First-principles data

## bare Mo(110), surface Mo atom (bonded to 10 Mo, and to S of the adsorbate; level with the adsorbate-free surface's top heavy atom; one of 2 alike) beside intact adsorbed BuSH, coverage 0.89 per nm²
RPBE ΔSCF on r2SCAN+rVV10 geometries results
remark: its lab check passed, but had no case like this; at best metastable, as a reacted form is lower
molybdenum 3d5/2 electron binding energy below the Fermi level after calibration against a single experimental peak: 227.69 eV
Mo 3d5/2 core-level shift with respect to the substrate line: -0.21 eV